Calculated properties

r²SCAN predicts that Ti2CuSn (P4/mmm) has a quadrupole coupling size (Cu) of 26.4 MHz, a highest NQR line (Cu) of 13.2 MHz, a field gradient Vzz (Sn) of -12.0 ×10²¹ V/m² and a field gradient's asymmetry (Sn) of 0.00.
r²SCAN gives NaLiOsCl6 (P-31c) a quadrupole coupling size (Li) of 0.017 MHz, a highest NQR line (Li) of 0.008 MHz, a field gradient Vzz (Cl) of 18.1 ×10²¹ V/m², a field gradient's asymmetry (Cl) of 0.33, a quadrupole coupling size (Cl) of 35.7 MHz and a highest NQR line (Cl) of 18.2 MHz.